Simulation summary

HoTi31C31H [C2/m] by DFT (r2SCAN) (remark: 4f moments left out) -> magnetization M 0.0 Bohr magnetons per atom
Ga3Al2O6(AsO4) [R-3] by r2SCAN+rVV10 -> elastic shear modulus 80 GPa, E 203 GPa
YNHCl [R-3m] by r2SCAN+D4 -> ΔH_f -1.7 eV per atom
Sr2ZrMoO6 [P21/c] by DFT (r2SCAN) -> volume 13 Å³ per atom
ScCo3C [Pm-3m], dilute Cu solute by DFT (r2SCAN) -> enthalpy of dissolution per Cu atom 0.65 eV, solution energy of Cu at the solubility limit 0.75 eV, change in supercell volume due to one Cu atom 3.9 Å3, enthalpy of solution at saturation relative to that from the pure element 0.09 eV
Na5WSbSe8 [C2] by DFT (r2SCAN) -> ΔH_f -0.8 eV per atom
Sr2CaF6(2-1-12) [P3112] by r2SCAN+rVV10 -> surface energy per unit area 0.7 J m⁻²
Ca3Eu2C3P2 [Pnma] by DFT (r2SCAN) -> calculated density 4.40 g/cc, energy relative to the most stable decomposition products 35 meV/atom, cohesive energy (E_coh) 4.80 eV per atom
Ba2Ca(O2)3 [C2/c], (100) surface by DFT (r2SCAN) -> VBM depth below vacuum 4.2 eV
Ba3Pt2TiO9 [P63/mmc] by DFT (r2SCAN) -> bulk modulus K 143 GPa
TaNbC [P3m1] by DFT (PBEsol) -> magnetization M 0.0 Bohr magnetons per atom
MgBeS2 [I-42d] by DD-RSH-CAM -> theoretical difference between the lowest direct and fundamental band gaps (E_dir − E_g) in DD-RSH-CAM 0.00 eV